r2SCAN run on cubic Dy2O3, Rh on Dy's site, on the 8a site with 6 O neighbours at a mean 2.28 Å finished: net atomic charge of Rh from Bader analysis, defect charge state -3 = -0.01 e, net atomic charge of Rh from Bader analysis, defect charge state -4 = -0.46 e
r2SCAN run on alpha-quartz germanium dioxide, Rh_Ge (remark: this charge state isn't settled) finished: net atomic charge of Rh from Bader analysis, defect charge state +3 = 2.04 e, net atomic charge of Rh from Bader analysis, defect charge state -1 = 1.36 e